Relaxed structures from a DFT study of interstitial B in ScAl7N8 (Cm)

They can include metastable forms and reference structures, such as a clean host or a free molecule. Learned potentials proposed many of the starting structures, and made any amorphous part.

A periodic cell (Al28BN32Sc4, atomic moments summing to 0.5 μB), relaxed in r2SCAN with forces of up to 0.28 eV/Å left:
65
Lattice="-5.0116 6.3218 5.4805 5.0116 6.3218 -5.4805 -5.0257 6.3218 -5.484" pbc="T T T"
Al 0.17 11.151 -8.146
N -0.557 9.451 -7.629
Al -2.555 9.48 -7.479
Al -2.455 12.674 -7.299
N -0.506 12.673 -7.305
Sc -0.075 9.451 -5.586
Al -4.827 15.81 -5.605
Al -4.941 9.468 -5.485
N -2.971 9.473 -5.527
N 2.01 9.473 -5.485
N -2.934 12.661 -5.491
N -2.943 15.805 -5.486
N -3.008 6.295 -5.45
Al 0.075 6.303 -5.406
N 2.035 6.275 -5.438
Sc -5.034 12.699 -5.329
Al -2.462 7.877 -4.564
Al -2.452 11.082 -4.579
N -0.567 7.814 -4.501
Al 2.554 7.915 -4.55
N -5.586 7.975 -4.526
N -5.622 10.918 -4.546
N -0.553 11.137 -4.549
Al -2.425 14.177 -4.519
N -5.628 14.55 -4.457
N -5.569 17.127 -4.402
B -6.096 15.811 -3.657
N -3.059 7.915 -2.756
Al -4.96 7.953 -2.762
N -3.038 11.043 -2.765
Al -4.956 11.116 -2.802
Al 0.048 11.074 -2.781
Al -4.834 13.985 -2.788
N -3 4.756 -2.689
Al 0.006 4.805 -2.663
N 1.878 4.84 -2.668
Al 0.054 7.886 -2.74
N 1.962 7.908 -2.738
N -2.981 14.23 -2.689
N -5.616 9.517 -2.004
N -0.598 6.382 -1.873
Al -7.473 9.495 -1.906
Al -2.455 9.486 -1.862
N -0.508 9.495 -1.852
N -0.607 12.596 -1.915
Al -2.405 3.16 -1.792
N -0.508 3.157 -1.817
Al -2.452 6.379 -1.801
Al -7.488 12.619 -1.791
Al -2.473 12.595 -1.827
N -5.572 12.614 -1.716
N -3.07 9.493 -0.109
Al -4.94 6.339 0.033
N -2.997 6.363 0.042
Sc -5.104 9.502 -0.037
Sc -0.068 12.565 0.044
Al -2.469 4.722 0.927
N -5.568 7.801 0.998
Al -2.553 8.044 0.998
Al -2.543 10.919 1.02
Al -7.44 11.097 0.966
N -5.579 11.169 1.041
N -3.066 4.75 2.744
N -3.135 7.808 2.805
Al -5.006 7.859 2.776

A periodic cell (Al28BN32Sc4, charge -1, atomic moments summing to 1 μB), relaxed in r2SCAN:
65
Lattice="-5.0116 6.3218 5.4805 5.0116 6.3218 -5.4805 -5.0257 6.3218 -5.484" pbc="T T T"
Al 0.057 11.002 -8.141
N -0.619 9.43 -7.384
Al -2.502 9.457 -7.322
Al -2.426 12.629 -7.34
N -0.525 12.629 -7.319
Al -0.564 6.308 -5.45
Sc 0.079 9.314 -5.469
Al -4.963 9.521 -5.477
N -3.06 9.507 -5.507
N 2.178 9.459 -5.476
Sc -4.966 12.629 -5.482
N -2.894 12.629 -5.508
Al -4.962 15.737 -5.476
N -3.059 15.751 -5.507
N 2.8 6.307 -5.406
Al -2.411 11.042 -4.594
N -0.53 11.085 -4.576
Al -2.411 14.215 -4.594
Al -2.652 7.931 -4.501
Al 2.739 7.975 -4.488
N -5.578 10.983 -4.496
N -5.577 14.275 -4.497
N -0.821 7.859 -4.406
N -5.412 8.062 -4.44
N -5.411 17.197 -4.44
N 1.969 4.731 -2.755
Al 0.028 4.756 -2.765
Al 0.027 7.859 -2.765
N 1.969 7.883 -2.754
N -3.031 11.026 -2.781
Al 0.054 11.028 -2.803
N -3.03 14.232 -2.781
Al -4.955 7.934 -2.661
Al -4.978 11.075 -2.718
Al -4.978 14.183 -2.718
N -3.087 4.707 -2.642
N -3.087 7.907 -2.643
N -0.516 12.629 -2.072
Al -2.403 12.629 -1.955
N -0.586 6.307 -1.926
N -5.63 9.506 -1.903
Al -7.588 12.629 -1.909
N -5.738 12.629 -1.937
Al -2.395 3.136 -1.831
N -0.493 3.148 -1.837
Al -2.475 6.307 -1.827
Al -7.513 9.48 -1.842
Al -2.395 9.478 -1.831
N -0.493 9.467 -1.836
B -3.614 12.629 -0.135
Al -4.958 6.307 0.005
N -3.007 6.307 0.017
N -2.833 9.478 0.004
Sc -4.932 9.623 0.011
N -7.953 12.629 -0.023
Sc -0.098 12.629 -0.023
Al -2.426 4.724 0.931
N -5.541 7.851 0.904
Al -2.426 7.89 0.931
Al -7.663 11.006 0.98
Al -2.271 10.962 0.993
N -5.832 11.078 1.074
N -3.082 4.699 2.711
Al -4.957 7.908 2.677
N -3.082 7.916 2.711

A periodic cell (Al56BN64Sc8, charge -1, atomic moments summing to 0.9 μB), relaxed in r2SCAN:
129
Lattice="-10.0372 -6.3218 -0.0035 10.0372 -6.3218 0.0035 0.0141 -6.3218 10.9645" pbc="T T T"
N -2.92 -9.489 0.006
Al 0.007 -9.503 0.011
Sc -5.014 -9.363 0.019
Al -5.592 -6.322 0.038
Sc -0.131 -6.322 0.013
N 2.029 -6.322 0.005
Al 5.007 -6.321 0.028
N 6.978 -6.322 0.012
Sc -5.015 -3.28 0.019
N -2.92 -3.155 0.006
Al 0.006 -3.14 0.012
N -2.258 -6.322 0.094
Al -2.493 -11.062 0.94
Al 2.521 -7.893 0.927
Al 7.544 -7.904 0.943
Al 2.521 -4.751 0.927
N -0.6 -10.995 0.995
Al 2.379 -11.019 0.994
N -0.485 -8.079 1.045
Al -2.356 -7.989 0.999
Al -7.66 -7.947 0.991
N 4.425 -7.849 0.958
N 4.425 -4.794 0.957
Al -2.357 -4.654 0.998
N -0.487 -4.564 1.045
N -0.601 -1.648 0.995
N -5.851 -7.87 1.087
N -5.85 -4.774 1.086
Al -5.036 -7.87 2.738
N -3.111 -7.891 2.743
Al 5.016 -7.896 2.729
Al -5.036 -4.774 2.738
N -3.111 -4.753 2.743
Al 5.016 -4.748 2.729
N -3.106 -11.074 2.751
Al -0.044 -11.046 2.776
N 1.842 -11.046 2.813
N -8.195 -7.92 2.809
Al 0.059 -7.937 2.778
N 1.957 -7.923 2.774
N 6.931 -7.892 2.755
Al 9.993 -7.919 2.78
Al 0.058 -4.706 2.778
N 1.957 -4.72 2.774
N 4.388 -6.322 3.535
Al -2.554 -9.478 3.647
N -0.674 -9.477 3.567
N -5.686 -6.322 3.564
Al -2.456 -6.322 3.639
Al 2.509 -6.322 3.643
N -0.674 -3.167 3.567
Al -2.49 -12.644 3.659
N -0.584 -12.643 3.677
Al 2.462 -12.644 3.652
Al -7.467 -9.474 3.667
N -5.555 -9.477 3.673
Al 2.571 -9.491 3.67
N 4.482 -9.488 3.676
Al 7.483 -9.488 3.651
N -0.53 -6.322 3.657
N -2.985 -12.644 5.479
Al 0.009 -12.644 5.51
N 1.965 -12.644 5.511
Sc 4.985 -12.643 5.494
N -7.983 -9.483 5.484
Al -5.011 -9.486 5.518
N -3.066 -9.48 5.493
Sc -0.017 -9.477 5.48
N 2.055 -9.483 5.487
Al 5.027 -9.479 5.521
N 6.971 -9.486 5.497
Sc 10.02 -9.489 5.484
N -2.983 -6.322 5.464
Al 0.008 -6.322 5.508
N 1.969 -6.322 5.5
Sc 4.982 -6.322 5.487
Al -2.485 -14.218 6.406
Al 2.541 -14.24 6.433
Al -2.485 -11.069 6.406
Al 7.532 -11.079 6.421
Al -7.5 -11.045 6.428
Al 2.541 -11.047 6.434
Al -2.505 -7.887 6.418
Al 2.537 -7.92 6.431
N -0.6 -14.14 6.45
N -0.6 -11.147 6.45
N -5.62 -10.968 6.478
N 4.422 -10.966 6.485
N -5.616 -7.999 6.482
N 4.417 -7.997 6.481
N -0.627 -7.806 6.455
N -0.627 -4.838 6.455
N -3.086 -14.242 8.203
Al 0.044 -14.215 8.206
N 1.944 -14.222 8.236
Al 0.044 -11.072 8.206
N 1.944 -11.065 8.236
Al 10.008 -11.068 8.216
N -8.179 -11.049 8.209
N -3.086 -11.045 8.203
N 6.934 -11.044 8.24
N -3.103 -7.921 8.236
Al -0.029 -7.898 8.213
N 1.859 -7.918 8.212
Al -5.014 -14.203 8.259
Al -5.014 -11.084 8.259
Al 5.021 -11.032 8.254
Al -5.016 -7.934 8.251
N -0.558 -12.644 8.945
N -5.772 -12.644 9.032
Al -2.441 -12.644 9.033
N -0.658 -6.322 9.013
Al -2.458 -15.791 9.133
N -0.55 -15.797 9.13
Al 2.492 -15.816 9.127
Al -7.607 -12.644 9.053
N 4.474 -12.644 9.144
Al 7.491 -12.644 9.12
N -5.659 -9.505 9.05
Al -2.458 -9.496 9.133
N -0.55 -9.49 9.13
Al 2.492 -9.473 9.128
N 4.378 -9.461 9.054
Al 2.547 -12.644 9.154
B -3.637 -12.644 10.829
Sc 10.013 -12.644 10.949
N 1.934 -15.8 10.956
N -7.972 -12.644 10.953
N 1.933 -9.488 10.956

A periodic cell (Al28BN32Sc4, charge -2, atomic moments summing to 0.5 μB), relaxed in r2SCAN with forces of up to 0.21 eV/Å left:
65
Lattice="-5.0116 6.3218 5.4805 5.0116 6.3218 -5.4805 -5.0257 6.3218 -5.484" pbc="T T T"
Al 0.065 10.993 -8.209
Al -2.435 12.629 -7.675
N -0.613 9.424 -7.412
N -0.51 12.63 -7.386
Al -2.5 9.398 -7.296
Sc -4.907 12.628 -5.564
N -2.852 12.629 -5.617
Al -0.095 6.307 -5.468
Sc 0.03 9.383 -5.483
Al -4.938 9.537 -5.512
N -3.021 9.468 -5.492
N 2.103 9.53 -5.488
Al -0.003 12.629 -5.526
Al -4.939 15.721 -5.512
N -3.021 15.79 -5.492
Sc 4.606 6.308 -5.432
Al -2.423 11.062 -4.637
N -0.547 11.109 -4.565
Al -2.423 14.196 -4.637
N -0.725 7.794 -4.481
Al -2.595 7.854 -4.55
N -5.473 8.17 -4.471
N -5.587 11.025 -4.548
N -5.587 14.232 -4.548
N -5.473 17.089 -4.471
Al 2.68 8.127 -4.386
N 2.814 6.307 -4.249
Al -0.022 4.712 -2.763
Al -0.021 7.903 -2.763
N -3.076 11.033 -2.839
Al -4.989 11.069 -2.773
Al 0.066 11.064 -2.791
Al -4.99 14.189 -2.773
N -3.077 14.225 -2.839
N 1.855 4.56 -2.664
N -3.068 4.702 -2.696
Al -4.947 7.944 -2.729
N -3.068 7.913 -2.697
N 1.855 8.055 -2.663
N -0.539 12.629 -2.077
N -0.62 6.308 -1.968
Al -2.417 12.629 -1.999
Al -2.503 6.308 -1.85
N -5.624 9.513 -1.932
N -5.631 12.629 -1.863
Al -2.439 3.107 -1.843
N -0.545 3.115 -1.849
Al -7.511 9.539 -1.815
Al -2.439 9.508 -1.843
N -0.545 9.501 -1.849
Al -7.551 12.629 -1.812
N -3.057 6.307 -0.02
N -2.909 9.406 -0.007
Sc -4.981 9.553 -0.002
N -8.126 12.629 -0.011
B -3.007 12.629 -0.024
Al -2.443 4.773 0.909
N -5.559 7.827 0.916
Al -2.442 7.841 0.909
Al -7.608 11.082 0.931
N -5.737 11.142 0.999
Al -2.331 10.809 1.095
N -3.051 4.75 2.716
Al -4.947 7.873 2.69
N -3.052 7.864 2.715

A periodic cell (Al56BN64Sc8, charge -2, atomic moments summing to 0.5 μB), relaxed in r2SCAN:
129
Lattice="-10.0372 -6.3218 -0.0035 10.0372 -6.3218 0.0035 0.0141 -6.3218 10.9645" pbc="T T T"
N -2.952 -9.56 0.001
Sc -5.029 -9.447 0.007
Al -5.078 -6.322 0.035
B -2.991 -6.321 0.014
N 1.939 -6.322 0.001
Al 5.003 -6.322 0.017
Sc -5.029 -3.197 0.007
N -2.952 -3.083 0.001
Sc -0.408 -6.321 0.073
Al -2.483 -11.101 0.94
Al 2.512 -11.077 0.95
Al -7.526 -7.889 0.947
Al 2.47 -7.875 0.91
Al 7.554 -7.864 0.944
Al 2.47 -4.769 0.91
N -0.596 -11.027 0.984
N -0.47 -8.191 1.01
N -5.687 -7.823 1.024
N 4.388 -7.818 0.968
N -5.687 -4.82 1.024
N 4.388 -4.825 0.967
N -0.47 -4.452 1.011
N -0.596 -1.617 0.984
Al -2.361 -8.144 1.106
Al -2.361 -4.5 1.106
N -2.19 -6.322 1.277
Al 0.007 -11.057 2.747
Al 0.054 -7.955 2.744
Al 5.01 -7.881 2.73
Al 5.01 -4.763 2.729
Al 0.054 -4.689 2.745
Al 0.007 -1.587 2.747
N -3.105 -11.112 2.752
N 1.906 -11.051 2.766
Al 5.012 -11.046 2.76
N -3.168 -8.068 2.845
N -8.131 -7.915 2.762
Al -5.026 -7.919 2.756
N 1.945 -7.926 2.762
N 6.932 -7.854 2.756
N 1.945 -4.718 2.763
N -3.168 -4.575 2.844
Al -2.445 -6.322 3.32
N -5.66 -6.322 3.535
N 4.372 -6.322 3.541
Al 2.498 -12.644 3.639
N -0.649 -9.511 3.565
N -0.511 -6.322 3.603
Al 2.49 -6.322 3.63
N -0.649 -3.133 3.566
Al -2.454 -12.644 3.66
N -0.541 -12.644 3.67
Al -2.537 -9.554 3.699
Al -7.474 -9.486 3.654
N -5.583 -9.51 3.675
Al 2.564 -9.48 3.658
N 4.455 -9.455 3.679
Al 7.501 -9.412 3.702
Sc -4.974 -6.321 5.445
N -2.926 -6.322 5.39
N -2.953 -12.644 5.48
Al 0.031 -12.644 5.511
N 1.98 -12.644 5.495
N -7.969 -9.48 5.48
Al -4.999 -9.494 5.51
N -3.052 -9.511 5.522
Sc 0.002 -9.484 5.477
N 2.068 -9.485 5.483
Al 5.039 -9.471 5.514
N 6.986 -9.454 5.525
Sc 10.039 -9.481 5.48
Al -0.02 -6.322 5.457
N 1.96 -6.322 5.482
Sc 5.009 -6.322 5.472
Al -2.459 -14.21 6.423
Al 2.57 -14.234 6.418
Al -7.496 -11.058 6.412
Al -2.458 -11.077 6.423
Al 2.57 -11.053 6.418
Al 7.554 -11.091 6.383
Al -2.484 -7.874 6.38
Al 2.54 -7.907 6.416
N -0.599 -7.807 6.438
N -0.599 -4.837 6.438
N -0.577 -14.138 6.455
N -0.576 -11.149 6.455
N -5.617 -10.98 6.468
N 4.449 -10.976 6.456
N -5.588 -7.989 6.452
N 4.42 -7.985 6.471
Al -4.977 -14.223 8.228
N -3.075 -14.246 8.195
Al 0.073 -14.215 8.215
N 1.972 -14.232 8.221
N -8.118 -11.08 8.214
Al -4.977 -11.064 8.228
Al 0.073 -11.074 8.215
N 1.971 -11.055 8.221
N 6.952 -11.051 8.216
N -3.075 -11.042 8.195
Al 5.042 -11.047 8.228
Al -4.995 -7.918 8.224
N -3.086 -7.915 8.212
Al 0.012 -7.88 8.193
N 1.919 -7.886 8.218
Al 0.012 -4.764 8.193
N -0.518 -12.644 8.93
Al -2.401 -12.644 9.02
N -5.625 -9.495 9.02
N 4.412 -9.471 9.024
N -0.646 -6.322 8.99
Al -2.44 -15.795 9.136
N -0.52 -15.821 9.114
Al 2.531 -15.822 9.105
Al -7.48 -12.644 9.113
N -5.598 -12.644 9.109
N 4.464 -12.644 9.139
Al 7.507 -12.644 9.1
Al -2.44 -9.492 9.137
N -0.521 -9.467 9.114
Al 2.53 -9.466 9.106
Al 2.511 -12.644 9.172
Al 0.083 -15.881 10.947
N 2.007 -15.839 10.943
N -7.977 -12.644 10.947
Al 0.083 -9.407 10.947
N 2.006 -9.449 10.944
Sc 0.003 -6.322 10.92
N 6.979 -12.644 10.957
